Calculated properties

chlorine-passivated Si(100)-2×1 surface with a single Cl on every dimer atom, B atom (in BH3; bonded to 3 H, and to 2 Si of the surface) of reacted BH3 (inserted into a surface Si-Si bond), 0.85 nm⁻² coverage by r2SCAN ΔSCF on r2SCAN+rVV10 geometries (remark: not checked against measurements; other products may be lower) → XPS chemical shift of B 1s vs. B bonded to 3 H in BH3(g) -4.07 eV, initial-state contribution to the B 1s core-level shift relative to B bonded to 3 H in gas-phase BH3 -0.02 eV, B 1s core-level shift minus its initial-state part, relative to B bonded to 3 H in gas-phase BH3 -4.05 eV